Simulation summary

potassium aurate(III) (Pmmm) | r2SCAN+rVV10 | density: 7.23 g/cm³ | energy above competing phases: -124 meV/atom | cohesive energy: 3.55 eV/atom; vs measured: density 7.06 g/cm³ (X-ray powder diffraction)